compound & symmetry & method & result \\
\hline
Cl6HgK2Sr & #146 & r2SCAN+rVV10 & electron mass (in the ab plane) 0.88 m_e; electron mass (along c) 0.77 m_e \\
Cl8Np2Sn & #12 & r2SCAN+rVV10 & electron mass (along b) 3.3 m_e; electron mass (at 19° from [10−1]) 18 m_e \\